* ordered Cd0.5Hg0.5S0.5Te0.5 [P3m1], +0.5% uniaxial strain parallel to [0001]: SevenNet-0+D3(BJ) (machine-learned potential) strain energy 0.089 meV atom⁻¹, uniaxial stress (tension positive) 0.185 GPa
* Hf2CoNi3Si4 [C222], biaxial ε_∥ = -0.75%, (001) plane: SevenNet-0 (machine-learned potential) strain energy 1.122 meV atom⁻¹, average of the two in-plane principal stresses (tension taken as positive) -1.767 GPa
* MnTe (manganese monotelluride) [Cmcm], uniaxially strained by -3% along [010], zero transverse strain: MACE-MPA-0 (machine-learned potential) (remark: doubtful: it relaxed to a cell whose proportions differ from the given one's by over 8%) strain energy 4.603 meV atom⁻¹, uniaxial stress (tension positive) -2.061 GPa
* ordered Ti0.5Zr0.5S2 [P3m1], +1.5% uniaxial strain parallel to [11-20]: DFT (LDA) strain energy 1.922 meV atom⁻¹, uniaxial stress (tension positive) 2.115 GPa
* Bi3AsSe6, ultrathin sheet, uniaxially strained by +1.2% along a shortest lattice vector: DFT-PBE strain energy 0.715 meV atom⁻¹, in-plane uniaxial stress (+ tensile, − compressive) 0.737 N/m
* 21R-carborundum, -0.75% uniaxial strain parallel to [0001]: Vashishta (force field) strain energy 0.599 meV atom⁻¹, uniaxial stress (tension positive) -2.427 GPa
* NbWO4 [P2_1/c], sheared by +4.5% between the [010] and [001] axes: PET-OMAD-S (machine-learned potential) strain energy 2.143 meV atom⁻¹, stress in shear 1.505 GPa
* alpha2-Ti3Ga, +1.5% equibiaxial strain in (0001), other strain components zero: DFT-PBEsol strain energy 6.359 meV atom⁻¹, average of the two in-plane principal stresses (tension taken as positive) 4.142 GPa
* Sc2GeSiO7 [Cm], biaxial ε_∥ = -1.6%, (001) plane: DFT-HSE06 (remark: doubtful: it includes the strain energy of another functional's geometry) strain energy 6.121 meV atom⁻¹
* LiLaSb2 [P4/nmm], -2.25% equibiaxial strain in (001), other strain components zero: PET-MAD-S 1.6 (machine-learned potential) strain energy 11.61 meV atom⁻¹, average of the two in-plane principal stresses (tension taken as positive) -3.253 GPa
* graphite (carbon) [P6_3/mmc], biaxial ε_∥ = +0.5%, (0001) plane: GFN1-xTB (tight binding) strain energy 1.974 meV atom⁻¹, average of the two in-plane principal stresses (tension taken as positive) 7.310 GPa
* ordered PdNiGe0.5Si1.5 [Pm], biaxial ε_∥ = -3.6%, (010) plane: DFT-PBE (remark: doubtful) strain energy 12.80 meV atom⁻¹
* RuAl2 [I4/mmm], biaxial ε_∥ = +1%, (001) plane: optB88-vdW strain energy 2.656 meV atom⁻¹, average of the two in-plane principal stresses (tension taken as positive) 2.896 GPa
* ordered Ge0.375Si0.625 [Amm2], biaxial ε_∥ = -2%, (100) plane: GFN1-xTB (tight binding) strain energy 8.898 meV atom⁻¹, average of the two in-plane principal stresses (tension taken as positive) -3.132 GPa
* PbSnSeTe [P4/mmm], biaxial ε_∥ = +3.6%, (001) plane: RPBE strain energy 23.08 meV atom⁻¹, average of the two in-plane principal stresses (tension taken as positive) 2.880 GPa
* GeBi2Te4, ultrathin sheet, strained +4% along both in-plane axes: PET-OMat-S (machine-learned potential) strain energy 17.36 meV atom⁻¹, mean in-plane stress (σ_xx + σ_yy)/2 (negative in compression) 2.827 N/m